| crystal | case | method | remark | result |
|---|---|---|---|---|
| atomic H adsorbed on Ni-terminated δ-Ni2Si(100) (axes b < a < c) | 1.05 nm² surface supercell | rev-vdW-DF2 | not checked against measurements; the surface itself rearranges; at best metastable in rev-vdW-DF2 | integral formation energy per adsorbate at 23.9 nm⁻², referred to gaseous H2 0.12 eV |
| NH2 overlayer on Ir(211) | 1.09 nm² surface supercell | rev-vdW-DF2 | the surface itself rearranges; at best metastable in rev-vdW-DF2 | mean formation energy per adsorbate at 17.4 per nm², against NH3(g) and H2(g) 0.40 eV |
| NH2 overlayer on Ru(10-15) | 1.35 nm² surface supercell | rev-vdW-DF2 | - | mean formation energy per adsorbate at 0.7 per nm², against NH3(g) and H2(g) -1.28 eV; mean formation energy per adsorbate at 3.0 per nm², against NH3(g) and H2(g) -1.24 eV; mean formation energy per adsorbate at 5.9 per nm², against NH3(g) and H2(g) -0.96 eV; mean formation energy per adsorbate at 8.9 per nm², against NH3(g) and H2(g) -0.75 eV; mean formation energy per adsorbate at 10.3 per nm², against NH3(g) and H2(g) -0.62 eV; mean formation energy per adsorbate at 11.8 per nm², against NH3(g) and H2(g) -0.47 eV |
| an adlayer of Cp on Mo(110) | 1.12 nm² cell | r2SCAN+rVV10//rev-vdW-DF2 | not checked against measurements; at best metastable in rev-vdW-DF2; a forced packing, past saturation | mean formation energy per adsorbate at 4.5 per nm², against CH4(g) and H2(g) 5.20 eV |
| atomic P adlayer on Si-terminated CoSi2(111) | 1.12 nm² surface supercell | RPBE//rev-vdW-DF2 | not checked against measurements | mean formation energy per adsorbate at 16.1 per nm², against PH3(g) and H2(g) -0.08 eV |
| an adlayer of CHC on Si-terminated hexagonal MoSi2(10-11) | 1.07 nm² cell | r2SCAN+rVV10//rev-vdW-DF2 | not checked against measurements | mean formation energy per adsorbate at 0.9 per nm², against CH4(g) and H2(g) 2.52 eV; mean formation energy per adsorbate at 1.9 per nm², against CH4(g) and H2(g) 2.65 eV; mean formation energy per adsorbate at 2.8 per nm², against CH4(g) and H2(g) 2.82 eV; mean formation energy per adsorbate at 4.7 per nm², against CH4(g) and H2(g) 3.03 eV; mean formation energy per adsorbate at 6.6 per nm², against CH4(g) and H2(g) 3.25 eV |
| layer of Br adatoms on C54-TiSi2(131) with Si/Ti termination (lattice constants a < b < c) | 1.11 nm² surface supercell | r2SCAN+rVV10//rev-vdW-DF2 | not checked against measurements | integral formation energy per adsorbate at 0.9 nm⁻², referred to gaseous Br2 -2.69 eV; integral formation energy per adsorbate at 1.8 nm⁻², referred to gaseous Br2 -2.66 eV; integral formation energy per adsorbate at 2.7 nm⁻², referred to gaseous Br2 -2.64 eV; integral formation energy per adsorbate at 4.5 nm⁻², referred to gaseous Br2 -2.43 eV; integral formation energy per adsorbate at 5.4 nm⁻², referred to gaseous Br2 -2.38 eV; integral formation energy per adsorbate at 7.2 nm⁻², referred to gaseous Br2 -2.06 eV |
| Cl/IrSi(011), Si-terminated, axes b < a < c | 1.57 nm² surface supercell | r2SCAN+rVV10//rev-vdW-DF2 | not checked against measurements | integral formation energy per adsorbate at 0.6 nm⁻², referred to gaseous Cl2 -2.49 eV; integral formation energy per adsorbate at 2.5 nm⁻², referred to gaseous Cl2 -2.46 eV; integral formation energy per adsorbate at 5.1 nm⁻², referred to gaseous Cl2 -2.39 eV; integral formation energy per adsorbate at 6.4 nm⁻², referred to gaseous Cl2 -2.22 eV; integral formation energy per adsorbate at 7.6 nm⁻², referred to gaseous Cl2 -2.13 eV; integral formation energy per adsorbate at 8.9 nm⁻², referred to gaseous Cl2 -2.01 eV |
| SiF adlayer on the Si-terminated NiSi2 (111) facet | 1.15 nm² surface supercell | r2SCAN+rVV10//rev-vdW-DF2 | not checked against measurements; the surface itself rearranges | mean formation energy per adsorbate at 11.3 per nm², referenced to HF(g), SiH4(g) and H2(g) -1.22 eV |
| BH overlayer on Pt(111) | 1.29 nm² surface supercell | rev-vdW-DF2 | the surface itself rearranges; at best metastable in rev-vdW-DF2 | mean formation energy per adsorbate at 21.8 per nm², against BH3(g) and H2(g) -1.22 eV; mean formation energy per adsorbate at 22.5 per nm², against BH3(g) and H2(g) -1.18 eV |
| atomic C adlayer on Al-terminated θ-CuAl2(001) | 1.46 nm² surface supercell | rev-vdW-DF2 | not checked against measurements; the surface itself rearranges; at best metastable in rev-vdW-DF2 | mean formation energy per adsorbate at 12.3 per nm², against CH4(g) and H2(g) 2.23 eV |
| an adlayer of OH on Al/Rh-terminated RhAl(110) | 1.01 nm² cell | optB88-vdW//rev-vdW-DF2 | not checked against measurements | mean formation energy per adsorbate at 1.0 per nm², against H2O(g) and H2(g) -0.76 eV; mean formation energy per adsorbate at 4.0 per nm², against H2O(g) and H2(g) -0.85 eV |
| Al/Co-terminated CoAl(110) with an adlayer of Co atoms | 0.91 nm² surface supercell | RPBE//rev-vdW-DF2 | not checked against measurements; may include the slab's own magnetism | ΔEf per adsorbate at 17.6 nm^-2 vs. Co(s), mean 0.16 eV |
| an adlayer of BH on Rh(211) | 1.07 nm² cell | optB88-vdW//rev-vdW-DF2 | - | mean formation energy per adsorbate at 20.6 per nm², against BH3(g) and H2(g) -1.51 eV; mean formation energy per adsorbate at 22.5 per nm², against BH3(g) and H2(g) -1.43 eV |
| atomic H adlayer on Al-terminated Al3Ta(110) | 1.4 nm² surface supercell | r2SCAN+rVV10//rev-vdW-DF2 | not checked against measurements; lies above a mixture of thinner and denser layers in rev-vdW-DF2 | integral formation energy per adsorbate at 4.3 nm⁻², referred to gaseous H2 -0.15 eV |
| OH-covered Ni/Si-terminated NiSi(010) (b < a < c setting) | 1.16 nm² surface supercell | r2SCAN+rVV10//rev-vdW-DF2 | not checked against measurements; the surface itself rearranges; lies above a mixture of thinner and denser layers in rev-vdW-DF2 | mean formation energy per adsorbate at 9.5 per nm², against H2O(g) and H2(g) -1.24 eV |
| an adlayer of EtCp on Co(0001) | 1.33 nm² cell | rev-vdW-DF2 | not checked against measurements | mean formation energy per adsorbate at 0.8 per nm², against CH4(g) and H2(g) 5.31 eV; mean formation energy per adsorbate at 1.5 per nm², against CH4(g) and H2(g) 5.39 eV; mean formation energy per adsorbate at 2.3 per nm², against CH4(g) and H2(g) 5.39 eV; mean formation energy per adsorbate at 3.0 per nm², against CH4(g) and H2(g) 5.59 eV; mean formation energy per adsorbate at 3.8 per nm², against CH4(g) and H2(g) 6.17 eV |
| atomic oxygen adsorbed as a layer on Al/Ir-terminated IrAl(110) | 1.02 nm² surface supercell | r2SCAN+rVV10//rev-vdW-DF2 | not checked against measurements; the surface itself rearranges | integral formation energy per adsorbate at 8.8 nm⁻², referred to gaseous O2 -3.03 eV; integral formation energy per adsorbate at 9.8 nm⁻², referred to gaseous O2 -2.98 eV; integral formation energy per adsorbate at 11.7 nm⁻², referred to gaseous O2 -2.88 eV; integral formation energy per adsorbate at 13.7 nm⁻², referred to gaseous O2 -2.77 eV; integral formation energy per adsorbate at 15.6 nm⁻², referred to gaseous O2 -2.67 eV |
| (CH3)3CN adlayer on the Si-terminated TaSi2 (10-12) facet | 1.53 nm² surface supercell | r2SCAN+rVV10//rev-vdW-DF2 | not checked against measurements; the surface itself rearranges; may be far too high, as forms that rebuild the surface were set aside | mean formation energy per adsorbate at 4.6 per nm², referenced to CH4(g), NH3(g) and H2(g) 3.15 eV |
| F/PtSi(011), Si-terminated, axes b < a < c | 1.58 nm² surface supercell | r2SCAN+rVV10//rev-vdW-DF2 | not checked against measurements; the surface itself rearranges; lies above a mixture of thinner and denser layers in rev-vdW-DF2; may be far too high, as forms that rebuild the surface were set aside | integral formation energy per adsorbate at 7.6 nm⁻², referred to gaseous F2 -4.40 eV |
| SiH/ScSi(010) adlayer (Sc/Si-terminated substrate, cell axes c < a < b) | 1.16 nm² surface supercell | rev-vdW-DF2 | not checked against measurements | mean formation energy per adsorbate at 0.9 per nm², against SiH4(g) and H2(g) -0.84 eV; mean formation energy per adsorbate at 3.4 per nm², against SiH4(g) and H2(g) -0.64 eV; mean formation energy per adsorbate at 4.3 per nm², against SiH4(g) and H2(g) -0.51 eV; mean formation energy per adsorbate at 6.9 per nm², against SiH4(g) and H2(g) -0.37 eV; mean formation energy per adsorbate at 8.6 per nm², against SiH4(g) and H2(g) -0.34 eV; mean formation energy per adsorbate at 10.3 per nm², against SiH4(g) and H2(g) -0.29 eV |
| CHC adlayer on the N-terminated ε-TaN(10-11) surface | 1.12 nm² surface supercell | RPBE//rev-vdW-DF2 | not checked against measurements | mean formation energy per adsorbate at 7.1 per nm², against CH4(g) and H2(g) 3.81 eV |
| atomic Ti overlayer on the Al-terminated γ-TiAl(110) surface | 1.37 nm² surface supercell | RPBE//rev-vdW-DF2 | not checked against measurements; lies above a mixture of thinner and denser layers in rev-vdW-DF2; the program warned about an electronic state | ΔEf per adsorbate at 7.3 nm^-2 vs. Ti(s), mean 0.25 eV; ΔEf per adsorbate at 8.8 nm^-2 vs. Ti(s), mean 0.23 eV |